DFT results

* [Ce(C₁₀H₁₃N₂O₈)(H₂O)₂] (solvent: water), distorted dodecahedral, doublet, ligand bound by 2 amine N and 4 carboxyl O, protonated at carboxyl O; ligand, in any protonation state: ethylenediaminetetraacetate: ωB97M-V/SMD//B3LYP-D4 with no outer waters lowest Wiberg bond index (WBI) among the Ce–carboxyl O bonds 0.26, max WBI(Ce–O_carboxyl) 0.46, lowest Ce–N_amine Wiberg bond index 0.24, max. Wiberg bond order Ce···N (ligand amine) 0.27, Wiberg bond index between cerium and the aqua ligand 0.27